First-principles data

Compound & Case & Theory & Remark & Result \\
\hline
SiHF* → SiH* + F* on Mo(110) & - & rev-vdW-DF2 & not checked against measurements & Δ$_r$E for separately adsorbed species 0.14 eV \\
decomposition of the AlF adsorbate to Al and F adatoms on iridium (111) & - & r2SCAN+rVV10//rev-vdW-DF2 & this method puts whole depositions too far uphill & Δ$_r$E for separately adsorbed species 2.42 eV \\
(0001) surface of ruthenium carrying 1.0 Br per nm² on the terrace & etch step *Ru + *Br → RuBr(g) (the Ru is an adatom, and takes Br from the terrace), 1.01 nm² cell & r2SCAN+rVV10 & not checked against measurements; the open-shell product is less sure & energy change of reaction through to fully separated products 5.77 eV; desorption energy of the gas-phase product from its most stable adsorbed configuration found 5.51 eV \\
a-Al$_2$O$_3$ slab with 7.2 surface OH per nm² & reaction Hf(OiPr)4 → Hf(OiPr)3* + OiPr* (Hf(OiPr)4 = tetraisopropoxohafnium), 2.22 nm² cell & rev-vdW-DF2//r2SCAN+rVV10 & not checked against measurements; one patch of a glass that a learned potential made; other bonds change too; the slab has a lower form & reaction energy before product desorption, relative to the separated reactants -2.40 eV \\